gas-phase protolysis Sn(N(CH3)2)4 + CH3OH → Sn(N(CH3)2)3(CH3O) + HN(CH3)2; r2SCAN-D4//ωB97X-D3(BJ); heat of reaction ΔH at 298 K: -30.5 kJ/mol
gas-phase ligand-exchange reaction MoO2Cl2 + GeH4 → MoH(O)2Cl + GeH3Cl; ωB97M-V//ωB97X-D3(BJ) (remark: not checked against measurements); heat of reaction ΔH at 298 K: 54.8 kJ/mol; reaction free energy ΔG at 100 °C and 1 bar: 46.1 kJ/mol; reaction free energy ΔG at 200 °C and 1 bar: 43.7 kJ/mol; reaction free energy ΔG at 300 °C and 1 bar: 41.2 kJ/mol; reaction free energy ΔG at 400 °C and 1 bar: 38.8 kJ/mol
the gas-phase ligand exchange Rh(EtCp)(cod) + AlH3 → RhH(cod) + AlH2(EtCp), cod: 1,5-cyclooctadiene; PW6B95-D3(BJ)//ωB97X-D3(BJ) (remark: not checked against measurements); heat of reaction ΔH at 298 K: 112.8 kJ/mol
gas-phase abstraction Mo(PhMe)2 + H → Mo(cyclo[C(CH2)CHCHCHCHCH])(PhMe) + H2; PBE0-D3(BJ)//ωB97X-D3(BJ) (remark: the same calculation in ωB97M-V missed its lab check on transition metals' reaction enthalpies); heat of reaction ΔH at 298 K: -59.8 kJ/mol
gas-phase reaction Mo(MeCp)(CO)(NO) + Si(CH3)(OSiH3)3 → Mo(Si(OSiH3)3)(MeCp)(CH3)(CO)(NO), second reactant: a molecular model of a methyl; surface modeled: a low-k organosilicate; PBE0-D3(BJ)//ωB97X-D3(BJ) (remark: not checked against measurements; the path may end in a higher isomer of the product); heat of reaction ΔH at 298 K: -73.3 kJ/mol
protolytic elimination of HF from IrF5I + HI to form IrF4I2 in the gas phase; PBE0-D3(BJ)//ωB97X-D3(BJ) (remark: the same calculation in ωB97M-V missed its lab check on transition metals' reaction enthalpies; a species has a lower, rearranged form; strong spin-orbit coupling is left out); heat of reaction ΔH at 298 K: -99.1 kJ/mol
protolytic elimination of CH3OH from Si(OCH3)4 + CH3CH2OH to form Si(OCH2CH3)(OCH3)3 in the gas phase; PBE0-D3(BJ)//ωB97X-D3(BJ); heat of reaction ΔH at 298 K: -1.7 kJ/mol
gas-phase ligand-exchange reaction MoBr4 + SiH(CH3)3 → MoHBr3 + SiBr(CH3)3; PBE0-D3(BJ)//ωB97X-D3(BJ) (remark: not checked against measurements); heat of reaction ΔH at 298 K: 8.8 kJ/mol
gas-phase insertion reaction of GeH2 with TaBr5 giving Ta(GeH2Br)Br4; CCSD(T)//ωB97X-D3(BJ) (remark: the same calculation in ωB97M-V missed its lab check on transition metals' reaction enthalpies; the bond is only partly broken in the product); heat of reaction ΔH at 298 K: -172.0 kJ/mol
the gas-phase abstraction Ta(CH3O)5 + CH3 → Ta(CH3O)4(HCHO) + CH4; ωB97M-V//ωB97X-D3(BJ) (remark: this method missed its lab check on transition metals' reaction enthalpies); heat of reaction ΔH at 298 K: -48.0 kJ/mol; reaction free energy ΔG at 100 °C and 1 bar: -47.4 kJ/mol; reaction free energy ΔG at 200 °C and 1 bar: -47.1 kJ/mol; reaction free energy ΔG at 300 °C and 1 bar: -46.8 kJ/mol; reaction free energy ΔG at 400 °C and 1 bar: -46.4 kJ/mol
gas-phase reaction Hf(CH3O)3Cp + SiH(OSiH3)3 → HfH(CH3O)2Cp + Si(OCH3)(OSiH3)3, second reactant: a molecular model of a hydride; surface modeled: silica; ωB97M-V//ωB97X-D3(BJ) (remark: not checked against measurements); heat of reaction ΔH at 298 K: 27.9 kJ/mol; reaction free energy ΔG at 100 °C and 1 bar: 23.7 kJ/mol; reaction free energy ΔG at 200 °C and 1 bar: 22.6 kJ/mol; reaction free energy ΔG at 300 °C and 1 bar: 21.4 kJ/mol; reaction free energy ΔG at 400 °C and 1 bar: 20.2 kJ/mol
protolytic elimination of HF from SiF3OH + H2O to form SiF2(OH)2 in the gas phase; PBE0-D3(BJ)//ωB97X-D3(BJ); heat of reaction ΔH at 298 K: 31.8 kJ/mol
the gas-phase ligand exchange HfI4 + Al(C2H5)3 → Hf(C2H5)I3 + Al(C2H5)2I; ωB97M-V//ωB97X-D3(BJ) (remark: not checked against measurements); heat of reaction ΔH at 298 K: 1.4 kJ/mol; reaction free energy ΔG at 100 °C and 1 bar: -7.8 kJ/mol; reaction free energy ΔG at 200 °C and 1 bar: -10.9 kJ/mol; reaction free energy ΔG at 300 °C and 1 bar: -14.1 kJ/mol; reaction free energy ΔG at 400 °C and 1 bar: -17.4 kJ/mol
the gas-phase protolysis SiBr2I2 + HI → SiBrI3 + HBr; PW6B95-D3(BJ)//ωB97X-D3(BJ); heat of reaction ΔH at 298 K: 7.8 kJ/mol
gas-phase protolysis Hf(N(CH3)2)3Cp + HCOOH → Hf(N(CH3)2)3(HCOO) + CpH; r2SCAN-D4//ωB97X-D3(BJ) (remark: the same calculation in ωB97M-V missed its lab check on transition metals' reaction enthalpies); heat of reaction ΔH at 298 K: -31.7 kJ/mol
gas-phase protolysis ScCp2Cl + HBr → ScCp2Br + HCl; r2SCAN-D4//ωB97X-D3(BJ) (remark: the same calculation in ωB97M-V missed its lab check on transition metals' reaction enthalpies); heat of reaction ΔH at 298 K: -4.1 kJ/mol